Calculated properties

intermetallic SrCu2In5 (space group #71) by r²SCAN → states at the Fermi level per eV per atom of its element (Sr 4d) 0.27, states at the Fermi level per eV per atom of its element (Cu 3d) 0.073, states at the Fermi level per eV per atom of its element (In 5s) 0.077, states at the Fermi level per eV per atom of its element (In 5p) 0.25